Crystal  Symmetry  System  Method  Remark  Result
Si3C2Ge  I-4m2  +3% biaxial strain in the (100) plane  DFT (PBEsol)  doubtful  strain energy 12.98 meV/atom
ZrRhPdCu  Pmmm  on the lattice of ZrRhPdAu  HSE06 hybrid DFT  -  density of electronic states g(E) within roughly 0.2 eV on either side of the Fermi level 0.211 states/eV per atom; average band velocity magnitude at E_F 4.060 10⁵ m/s
NiCu2Ag  P2/m  -  DFT-LDA  doubtful: it includes the strain energy of another functional's geometry  E_form 0.18 eV/atom
TaNbRu4Cu2  I4/mmm  -  DFT (PBEsol)  without LO-TO splitting  ω_max(Γ) 246 1/cm
Ca2PdCuAl4  Amm2  -  N12  -  cell volume per atom 18.5 Å³ per atom
Cs2MgH4  I4/mmm  under uniaxial strain of -0.8% in the [100] direction  AM05  -  lowest q = 0 optical phonon frequency ν_opt (minus sign if imaginary) 61.10 1/cm
K2AgYI6  R3  -  DD-RSH-CAM  -  calculated minimum direct energy gap 5.014 eV
SrCa2Ga4  Immm  ε_biax = +3.6% in the (001) plane  PET-OMAD-S (machine-learned potential)  -  lowest q = 0 optical phonon frequency ν_opt (minus sign if imaginary) 62.39 1/cm
BeHgGeTe4  I-4  -  HISS  -  Debye temperature (elastic) 202.9 K
CaBePH  P3m1  -  MACE-MPA-0 (machine-learned potential)  -  C44 51.04 GPa; Poisson's ratio (Voigt–Reuss–Hill average) 0.183; longitudinal sound velocity v_l (polycrystalline) 7.521 km s⁻¹; aggregate shear-wave velocity V_S 4.684 km s⁻¹; Debye temperature (elastic) 644.2 K
ordered Sc2Te0.5Se2.5  C2  -  AM05  -  cell volume per atom 24.8 Å³ per atom
CaBi2O4  C2/m  -  DFT (PBEsol)  -  cell volume per atom 17.1 Å³ per atom
high-temperature hexagonal barium aluminum oxide  -  under uniaxial strain of -0.75% in the [1-100] direction  PET-MAD-S 1.6+D3(BJ) (machine-learned potential)  -  lowest q = 0 optical phonon frequency ν_opt (minus sign if imaginary) 75.07 1/cm
vanadium diboride  R-3m  under uniaxial strain of -0.8% in the [0001] direction  HSE06 hybrid DFT  -  lowest q = 0 optical phonon frequency ν_opt (minus sign if imaginary) 298.0 1/cm
Mg3Sn2Se5  R-3m  -  r²SCAN+D3(BJ)-ATM  -  E_form -1.01 eV/atom
BaAl2Se2Te2  Cccm  +1% uniaxial strain along [100]  DD-r²SCANH+SOC  -  calculated minimum direct energy gap 3.937 eV